Computed values

DFT-HSE06 run on single Al atom adsorbed on a suspended 2H-WS2 monolayer (remark: such sites, shapes and spins missed their lab check) finished: net spin moment (charge +1) = 0.0 μB, distance from the Al atom to its nearest neighbour, S (charge +1) = 2.68 Å, height of the Al atom above the sheet's outer atomic plane (charge +1) = 1.93 Å, Bader charge of the Al atom (charge +1) = 0.95 e